Simulation summary

1. Fe12As5 in R32: r2SCAN meta-GGA formation energy per atom 0.00 eV per atom